First-principles data

According to LAK on r2SCAN geometries, a Zn atom (bonded to 4 O; 3.91 Å from the defect) at interstitial H (charge -1; as a hydroxyl; nearest metals Ga at 2.3 Å, Ga at 2.3 Å, Zn at 2.4 Å, Zn at 2.5 Å and In at 3.2 Å) in non-crystalline InGaZnO4 formed by cooling at 270 kelvin per picosecond (remark: such values missed their lab check; a learned potential made the glass; metals trap two of the electrons, and in HSE06 such forms are almost never as stable as charge +1; includes a lasting rearrangement of the glass) has an electric quadrupole interaction constant C_Q(⁶⁷Zn) of -30.4 MHz.
According to r2SCAN with semicore states, a Zn atom (bonded to 4 O at 1.94 to 2.15 Å) in amorphous indium gallium zinc oxide with an atomic ratio of In:Ga:Zn = 1:1:4 (defect-free, quenched sample 4) (remark: such values missed their lab check; a learned potential made the glass; the sign means little, as η is near 1) has an electric quadrupole interaction constant C_Q(⁶⁷Zn) of -24.3 MHz.